First-principles data

Q: What does DFT-r2SCAN give for the (100) surface of BaMnRuP2 (I-4m2) (7.8 Å film)?
A: The magnetic moment is 0.59 μB per atom.

Q: What does DFT-r2SCAN give for CaCoSb2 (No. 129)?
A: The magnetic moment is 0.25 μB per atom.